First-principles data

compound, symmetry, case, theory, remark, result
ZnRuNbHf, "I4/mmm, no. 139", -, hybrid DFT (HSE06), without LO-TO splitting, highest Γ-point phonon frequency 221 cm-1
B4P2AsSb, P-4m2, -1.5% uniaxial strain along [001], PBE0, -, calculated Eg 2.03 eV
Ni₄Nb, "I4/m, no. 87", -, MACE-MPA-0 (machine-learned potential), -, bulk modulus 208 GPa
Ga₂Au₃Ba, "P6/mmm, no. 191", -, hybrid DFT (HSE06), -, lowest ω_opt(Γ) (< 0 if imaginary) 44.38 cm-1
BeMgSrN₂, "I4mm, no. 107", -, SCAN+rVV10, -, volume 14.5 Å³/atom
Al₃NiRu₂, "Cmmm, no. 65", -, DFT (r2SCAN), -, ρ(300 K) 4.9 μΩ-cm
BeRbP, "P6̄m2, no. 187", -, hybrid DFT (HSE06), -, volume 22.3 Å³/atom
InNbMg₂, "P4/mmm, no. 123", -, DFT-PBEsol, -, E_form 0.02 eV per atom
Ba₄As₂HBr, "R3̄m, no. 166", "+3% equibiaxial strain in (0001), other strain components zero", DFT (r2SCAN), -, mean nearest-neighbour distance 3.323 Å; shortest center-to-vertex distance in the Br coordination polyhedron 3.609 Å; longest Br bond length in the first coordination shell 3.609 Å
Al₂InN₃, "I4̄m2, no. 119", "+1% equibiaxial strain in (001), other strain components zero", DFT (r2SCAN), -, strain energy per atom 2.746 meV per atom; mean in-plane stress (negative in compression) 3.922 GPa
BaInAlTe4, P4/nbm, -, hybrid DFT (HSE06), -, "calculated direct gap Eg,dir 1.836 eV"
Al₃PAsSb, "Imm2, no. 44", -, PET-OMat-S (machine-learned potential), -, E_form -0.37 eV per atom